| Formula | Space group | System | Method | Remark | Result |
|---|---|---|---|---|---|
| zinc-blende InP | F-43m | N on P's site, neutral | HSE06 (partly with r2SCAN force constants) + T-matrix | not checked against measurements | ν_res for phonon scattering 3.0 THz |
| pristine p(2×2)-reconstructed Si(100) with buckled dimers | - | S atom (bonded to 2 Si of the surface) of adsorbed atomic S, 0.85 nm⁻² coverage | r2SCAN+rVV10 | - | shortest adsorbate–surface S–Si distance 2.15 Å; longest S–Si bond length to the surface 2.19 Å; height above the topmost non-hydrogen atom of the adsorbate-free surface 1.4 Å |
| the aqueous equilibrium [Fe(H2O)6]³⁺ + C5HF6O2⁻ ⇌ [Fe(C5HF6O2)(H2O)4]²⁺ + 2 H2O | - | ligand, in any protonation state: hexafluoroacetylacetonate | r2SCAN-D4/SMD//B3LYP-D4 with no outer waters | the same calculation in ωB97M-V/SMD missed its lab check; the method's mean absolute error on like measurements is 8.8 log units | log K for binding at 25 °C 13.5 |
| amorphous In-Ga-Zn oxide (In:Ga:Zn = 1:3:2) | - | Zn atom (bonded to 4 O; 2.61 Å from the defect) at interstitial H (charge -1; as a hydroxyl; nearest metals Ga at 2.4 Å, Zn at 2.6 Å, In at 3.0 Å, Ga at 3.1 Å and Zn at 3.3 Å) | r2SCAN | not checked against measurements; a learned potential made the glass; metals trap two of the electrons, and in HSE06 such forms are almost never as stable as charge +1; includes a lasting rearrangement of the glass; without the cell's charged background, about 0.2 eV higher per unit of positive charge; with the core hole its sign may differ | initial-state Zn 1s binding energy relative to the average for zinc in the defect-free film 0.16 eV; initial-state Zn 1s core-level binding energy shift relative to the same atom in the defect-free structure 0.24 eV |